Simulation summary

Calculations on HgTaO$_3$ in Pm$\bar{3}$m with vdW-DF yield a lowest optical phonon frequency at Γ (imaginary shown as negative) of -149.2 1/cm.
Calculations on 2H-silicon carbide in P6$_3$mc with MS2 yield a lowest optical phonon frequency at Γ (imaginary shown as negative) of 260.7 1/cm.